SOGGA11 predicts that a neutral H interstitial in YRhGe (Pnma) (24-atom cell) has a D(E) averaged from about 0.4 eV below to about 0.4 eV above E<sub>F</sub> of 0.495 states/eV per atom.

rVV10 predicts that neutral Va<sub>Cl</sub> in TcF<sub>2</sub>Cl<sub>2</sub> (Cmmm, no. 65) (30 atoms per supercell, pure elements as reference) has an E<sub>form</sub> of 2.9 eV.

DFT-PBEsol gives neutral Cu<sub>Ni</sub> (site 1 of 3) in CoNi<sub>3</sub>Cu<sub>2</sub>Al<sub>6</sub> (Amm2, no. 38) (supercell of 24 atoms) (remark: doubtful) a total spin magnetic moment of the cell of 0.228 μ_B and a maximum site-projected spin moment of 0.122 μ_B.

DFT (r2SCAN) gives Zn substituting for Cd (site 2 of 3) in MgCd7O8 (P3m1) (1 in 21) a ΔE<sub>sub</sub> of -0.7 eV.